First-principles data

We ran r²SCAN+rVV10 on wz-AlN with a cation-site Gd concentration of 4.17% (unstressed, disorder represented by a single Al₄₆Gd₂N₄₈ quasirandom cell) and found that its mean Born effective charge of Al (perpendicular to c) is 2.55 e, its mean Born effective charge of Al (along c) is 2.70 e, its mean Born effective charge of Gd (perpendicular to c) is 3.18 e, its mean Born effective charge of Gd (along c) is 3.31 e, its mean Born effective charge of N (perpendicular to c) is -2.57 e and its mean Born effective charge of N (along c) is -2.72 e. We ran r²SCAN+rVV10 on AlN (wurtzite), Zn content 8.33% and Si content 8.33% of cation sites ((0001) film, equibiaxial strain -2%, one SQS realization, cell contents Al₄₀Zn₄Si₄N₄₈) and found that its mean Born effective charge of Al (perpendicular to c) is 2.55 e, its mean Born effective charge of Al (along c) is 2.69 e, its mean Born effective charge of Zn (perpendicular to c) is 1.68 e, its mean Born effective charge of Zn (along c) is 1.88 e, its mean Born effective charge of Si (perpendicular to c) is 3.08 e and its mean Born effective charge of Si (along c) is 3.33 e. When AlN (wurtzite), Zn content 4.17% and Si content 4.17% of cation sites (unstressed, disorder represented by a single Al₄₄Zn₂Si₂N₄₈ quasirandom cell) is calculated with r²SCAN+rVV10, the mean Born effective charge of Al (perpendicular to c) is 2.54 e, the mean Born effective charge of Al (along c) is 2.69 e, the mean Born effective charge of Zn (perpendicular to c) is 1.72 e, the mean Born effective charge of Zn (along c) is 1.89 e, the mean Born effective charge of Si (perpendicular to c) is 3.05 e and the mean Born effective charge of Si (along c) is 3.25 e. When AlN (wurtzite), Ca content 8.33% and Hf content 8.33% of cation sites (unstressed, disorder represented by a single Al₄₀Ca₄Hf₄N₄₈ quasirandom cell) is calculated with r²SCAN+rVV10, the mean Born effective charge of Al (perpendicular to c) is 2.57 e, the mean Born effective charge of Al (along c) is 2.72 e, the mean Born effective charge of Ca (perpendicular to c) is 2.16 e, the mean Born effective charge of Ca (along c) is 2.32 e, the mean Born effective charge of Hf (perpendicular to c) is 3.55 e and the mean Born effective charge of Hf (along c) is 4.07 e. We ran r²SCAN+rVV10 on AlN (wurtzite), Mg content 8.33% and Ti content 8.33% of cation sites ((0001) film, equibiaxial strain -1%, one SQS realization, cell contents Al₄₀Mg₄Ti₄N₄₈) and found that its mean Born effective charge of Al (perpendicular to c) is 2.58 e, its mean Born effective charge of Al (along c) is 2.73 e, its mean Born effective charge of Mg (perpendicular to c) is 1.82 e, its mean Born effective charge of Mg (along c) is 2.10 e, its mean Born effective charge of Ti (perpendicular to c) is 3.41 e and its mean Born effective charge of Ti (along c) is 3.82 e. We ran r²SCAN+rVV10 on monoclinic (P21/c) HfO2 with Al on 12.5% of the cation sites and compensating vacancies on 3.12% of the O sites (clamped to the polar phase's (111) plane at 0% biaxial strain, in its own lowest orientation, one quasi-random Hf28Al4O62 cell) and found that its mean Born effective charge of Al is 3.26 e, its mean Born effective charge of Hf is 5.09 e and its mean Born effective charge of O is -2.51 e. We ran r²SCAN+rVV10 on AlN (wurtzite), Mg content 8.33% and Sn content 8.33% of cation sites (unstressed, disorder represented by a single Al₄₀Mg₄Sn₄N₄₈ quasirandom cell) and found that its mean Born effective charge of Al (perpendicular to c) is 2.54 e, its mean Born effective charge of Al (along c) is 2.69 e, its mean Born effective charge of Mg (perpendicular to c) is 1.82 e, its mean Born effective charge of Mg (along c) is 1.99 e, its mean Born effective charge of Sn (perpendicular to c) is 3.18 e and its mean Born effective charge of Sn (along c) is 3.46 e. When Al₀.₆₇Sc₀.₃₃N (wurtzite), Zn content 2.08% and Hf content 2.08% of cation sites (unstressed, disorder represented by a single Al₃₀Sc₁₆HfZnN₄₈ quasirandom cell) is calculated with r²SCAN+rVV10, the mean Born effective charge of Al (perpendicular to c) is 2.65 e, the mean Born effective charge of Al (along c) is 2.77 e, the mean Born effective charge of Sc (perpendicular to c) is 3.00 e, the mean Born effective charge of Sc (along c) is 3.27 e, the mean Born effective charge of Zn (perpendicular to c) is 1.78 e and the mean Born effective charge of Zn (along c) is 1.86 e. When monoclinic (P21/c) Hf0.5Zr0.5O2 with Al on 6.25% of the cation sites and compensating vacancies on 1.56% of the O sites (clamped to the polar phase's (111) plane at +1% biaxial strain, in its own lowest orientation, one quasi-random Hf15Zr15Al2O63 cell) is calculated with r²SCAN+rVV10 (remark: the monoclinic phase is strongly distorted), the mean Born effective charge of Al is 3.35 e, the mean Born effective charge of Hf is 5.19 e, the mean Born effective charge of Zr is 5.30 e and the mean Born effective charge of O is -2.60 e. We ran r²SCAN+rVV10 on P21/c-phase Hf₀.₅Zr₀.₅O₂ with 12.5% of cation sites Al, 6.25% of cation sites Ti and 3.12% of O sites vacant to compensate charge (unstressed, disorder represented by a single Hf₁₃Zr₁₃Al₄Ti₂O₆₂ quasirandom cell) and found that its mean Born effective charge of Al is 3.32 e, its mean Born effective charge of Hf is 5.14 e, its mean Born effective charge of Zr is 5.14 e, its mean Born effective charge of Ti is 5.05 e and its mean Born effective charge of O is -2.53 e. When wurtzite AlN with Li on 4.17% of the cation sites and Hf on 8.33% of the cation sites (stress-free, one quasi-random Al42Hf4Li2N48 cell) is calculated with r²SCAN+rVV10, the mean Born effective charge of Al (perpendicular to c) is 2.57 e, the mean Born effective charge of Al (along c) is 2.72 e, the mean Born effective charge of Hf (perpendicular to c) is 3.50 e, the mean Born effective charge of Hf (along c) is 3.97 e, the mean Born effective charge of Li (perpendicular to c) is 0.89 e and the mean Born effective charge of Li (along c) is 0.96 e. When wz-AlN with a cation-site Sc concentration of 27.1% (unstressed, disorder represented by a single Al₃₅Sc₁₃N₄₈ quasirandom cell) is calculated with r²SCAN+rVV10, the mean Born effective charge of Al (perpendicular to c) is 2.61 e, the mean Born effective charge of Al (along c) is 2.74 e, the mean Born effective charge of Sc (perpendicular to c) is 2.99 e, the mean Born effective charge of Sc (along c) is 3.22 e, the mean Born effective charge of N (perpendicular to c) is -2.71 e and the mean Born effective charge of N (along c) is -2.87 e. When AlN (wurtzite), Zn content 8.33% and Hf content 8.33% of cation sites ((0001) film, equibiaxial strain +3%, one SQS realization, cell contents Al₄₀Zn₄Hf₄N₄₈) is calculated with r²SCAN+rVV10, the mean Born effective charge of Al (perpendicular to c) is 2.59 e, the mean Born effective charge of Al (along c) is 2.79 e, the mean Born effective charge of Zn (perpendicular to c) is 1.88 e, the mean Born effective charge of Zn (along c) is 2.03 e, the mean Born effective charge of Hf (perpendicular to c) is 3.48 e and the mean Born effective charge of Hf (along c) is 4.38 e. When wz-Al₀.₆₇Sc₀.₃₃N with a cation-site La concentration of 8.33% ((0001) film, equibiaxial strain 0%, one SQS realization, cell contents Al₂₈Sc₁₆La₄N₄₈) is calculated with r²SCAN+rVV10, the mean Born effective charge of Al (perpendicular to c) is 2.67 e, the mean Born effective charge of Al (along c) is 2.74 e, the mean Born effective charge of Sc (perpendicular to c) is 3.05 e, the mean Born effective charge of Sc (along c) is 3.33 e, the mean Born effective charge of La (perpendicular to c) is 3.83 e and the mean Born effective charge of La (along c) is 3.77 e. We ran r²SCAN+rVV10 on wz-AlN with a cation-site Lu concentration of 8.33% ((0001) film, equibiaxial strain +2%, one SQS realization, cell contents Al₄₄Lu₄N₄₈) and found that its mean Born effective charge of Al (perpendicular to c) is 2.56 e, its mean Born effective charge of Al (along c) is 2.74 e, its mean Born effective charge of Lu (perpendicular to c) is 2.80 e, its mean Born effective charge of Lu (along c) is 3.20 e, its mean Born effective charge of N (perpendicular to c) is -2.58 e and its mean Born effective charge of N (along c) is -2.78 e. We ran r²SCAN+rVV10 on AlN (wurtzite), Mg content 8.33% and Hf content 8.33% of cation sites ((0001) film, equibiaxial strain +1%, one SQS realization, cell contents Al₄₀Mg₄Hf₄N₄₈) and found that its mean Born effective charge of Al (perpendicular to c) is 2.57 e, its mean Born effective charge of Al (along c) is 2.74 e, its mean Born effective charge of Mg (perpendicular to c) is 1.83 e, its mean Born effective charge of Mg (along c) is 2.07 e, its mean Born effective charge of Hf (perpendicular to c) is 3.49 e and its mean Born effective charge of Hf (along c) is 4.09 e. When Al₀.₇₅Sc₀.₂₅N (wurtzite), Ca content 2.08% and Si content 2.08% of cation sites (unstressed, disorder represented by a single Al₃₄Sc₁₂SiCaN₄₈ quasirandom cell) is calculated with r²SCAN+rVV10, the mean Born effective charge of Al (perpendicular to c) is 2.61 e, the mean Born effective charge of Al (along c) is 2.73 e, the mean Born effective charge of Sc (perpendicular to c) is 2.97 e, the mean Born effective charge of Sc (along c) is 3.25 e, the mean Born effective charge of Ca (perpendicular to c) is 2.21 e and the mean Born effective charge of Ca (along c) is 2.15 e. We ran r²SCAN+rVV10 on wurtzite AlN with Sc on 41.7% of the cation sites (stress-free, one quasi-random Al28Sc20N48 cell) and found that its mean Born effective charge of Al (perpendicular to c) is 2.67 e, its mean Born effective charge of Al (along c) is 2.81 e, its mean Born effective charge of Sc (perpendicular to c) is 3.01 e, its mean Born effective charge of Sc (along c) is 3.23 e, its mean Born effective charge of N (perpendicular to c) is -2.81 e and its mean Born effective charge of N (along c) is -2.98 e. When AlN (wurtzite), Mg content 16.7% and Ta content 8.33% of cation sites ((0001) film, equibiaxial strain -3%, one SQS realization, cell contents Al₃₆Mg₈Ta₄N₄₈) is calculated with r²SCAN+rVV10, the mean Born effective charge of Al (perpendicular to c) is 2.58 e, the mean Born effective charge of Al (along c) is 2.69 e, the mean Born effective charge of Mg (perpendicular to c) is 1.83 e, the mean Born effective charge of Mg (along c) is 2.00 e, the mean Born effective charge of Ta (perpendicular to c) is 3.77 e and the mean Born effective charge of Ta (along c) is 4.12 e. We ran r²SCAN+rVV10 on AlN (wurtzite), B content 4.17% and Lu content 4.17% of cation sites (unstressed, disorder represented by a single Al₄₄B₂Lu₂N₄₈ quasirandom cell) and found that its mean Born effective charge of Al (perpendicular to c) is 2.55 e, its mean Born effective charge of Al (along c) is 2.70 e, its mean Born effective charge of B (perpendicular to c) is 2.45 e, its mean Born effective charge of B (along c) is 2.30 e, its mean Born effective charge of Lu (perpendicular to c) is 2.80 e and its mean Born effective charge of Lu (along c) is 2.98 e. We ran r²SCAN+rVV10 on wurtzite AlN with Gd on 8.33% of the cation sites ((0001) film at -2% biaxial strain, one quasi-random Al44Gd4N48 cell) and found that its mean Born effective charge of Al (perpendicular to c) is 2.56 e, its mean Born effective charge of Al (along c) is 2.69 e, its mean Born effective charge of Gd (perpendicular to c) is 3.22 e, its mean Born effective charge of Gd (along c) is 3.30 e, its mean Born effective charge of N (perpendicular to c) is -2.61 e and its mean Born effective charge of N (along c) is -2.74 e. When m-phase Hf₀.₅Zr₀.₅O₂ (P21/c) containing aluminum at 12.5% and tantalum at 12.5% of all cations (unstressed, disorder represented by a single Hf₁₂Zr₁₂Al₄Ta₄O₆₄ quasirandom cell) is calculated with r²SCAN+rVV10, the mean Born effective charge of Al is 3.44 e, the mean Born effective charge of Hf is 5.18 e, the mean Born effective charge of Zr is 5.23 e, the mean Born effective charge of Ta is 6.15 e and the mean Born effective charge of O is -2.55 e. When P21/c-phase HfO₂ with 3.12% of cation sites Al, 3.12% of cation sites Gd and 1.56% of O sites vacant to compensate charge (unstressed, disorder represented by a single Hf₃₀AlGdO₆₃ quasirandom cell) is calculated with r²SCAN+rVV10, the mean Born effective charge of Al is 3.32 e, the mean Born effective charge of Hf is 5.10 e, the mean Born effective charge of Gd is 3.95 e and the mean Born effective charge of O is -2.55 e. When AlN (wurtzite), Li content 8.33% and Ta content 8.33% of cation sites (unstressed, disorder represented by a single Al₄₀Li₄Ta₄N₄₈ quasirandom cell) is calculated with r²SCAN+rVV10, the mean Born effective charge of Al (perpendicular to c) is 2.59 e, the mean Born effective charge of Al (along c) is 2.79 e, the mean Born effective charge of Li (perpendicular to c) is 0.91 e, the mean Born effective charge of Li (along c) is 1.10 e, the mean Born effective charge of Ta (perpendicular to c) is 3.98 e and the mean Born effective charge of Ta (along c) is 4.72 e.